Simulation summary

gaseous ZnHI⁻, doublet, anion of: hydridoiodozinc / ωB97X-D3(BJ) / harmonic wavenumber (mode 1 of 3 in ascending order) 163 cm-1 / harmonic wavenumber (mode 2 of 3 in ascending order) 427 cm-1 / harmonic wavenumber (mode 3 of 3 in ascending order) 1522 cm-1
Si(001)-(2×1) surface terminated with hydrogen except at the reaction site, band of the bend of GeH bonded to Ge and two Si (2 modes per cell) at the reacting site after the step NH3(g) → NH2* + H* (at the two atoms of one dimer (bare Ge and bare Ge)), cell area 2.4 nm² / DFT-PBEsol (remark: the product may have lower forms) / harmonic wavenumber (intensity-weighted mean) 534 cm-1
a-SiO₂ terminated by OH at an areal density of 4.1 nm⁻², band of the torsion of OH bonded to Si (mixed with the symmetric N-C stretch of CH3 bonded to N; the higher in wavenumber of 2 such; one mode per cell) at the reacting site after the step O-H* + SiMe2(NMe2)2 → O-SiMe(NMe2)2* + CH4, cell area 1.5 nm² / rev-vdW-DF2 (remark: such values missed their lab check in r2SCAN+rVV10; one small patch, and a learned potential made the glass; the product may have lower forms) / harmonic wavenumber 905 cm-1
bare β-Si3N4(0001), band of the N-C stretch of CH2 bonded to C and N (mixed with the rock of CH3 bonded to C; the 3rd highest in wavenumber of 3 such; one mode per cell) at the reacting site after the step Hf(NEtMe)4 → Hf(NEtMe)3* + NEtMe*, 1.5 nm² cell / r2SCAN+rVV10 (remark: such values missed their lab check in r2SCAN+rVV10; the product may have lower forms) / harmonic wavenumber 825 cm-1 / harmonic wavenumber with D in place of H 700 cm-1